First-principles data

compound; space group; system; method; result
orthorhombic W7FeB4; Amm2, #38; far pair; r2SCAN+rVV10; "N(E) within ~0.4 eV of EF 0.487 states/eV per atom; spin polarisation of the electronic states near the Fermi level -4.41 %; M_tot per cell 4.936 Bohr magnetons; maximum spin magnetic moment on a single atom 2.493 Bohr magnetons"
MoBr3; Pmmn; I substituting for Br (site 1 of 4), 1 in 24; r2SCAN+rVV10; "a-axis lattice constant 6.141 Å; unit-cell parameter b 11.38 Å; c-axis length 6.658 Å; average bond length at the dopant site (2 nearest neighbors) 2.738 Å; atomic volume change ΔΩ/Ω0 1.286 %"